Calculated properties

the gas-phase dissociative electron attachment e⁻ + Te(CF3)2 → Te(CF3)⁻ + CF3 was studied in PBE0-D3(BJ)//ωB97X-D3(BJ) (remark: not checked against measurements), where its thermochemical threshold at 0 K equals -0.47 eV. the gas-phase dissociative ionization e⁻ + GaHMe2 → GaMe2⁺ + H + 2 e⁻ was studied in PBE0-D3(BJ)//ωB97X-D3(BJ) (remark: not checked against measurements), where its thermochemical threshold at 0 K equals 9.19 eV.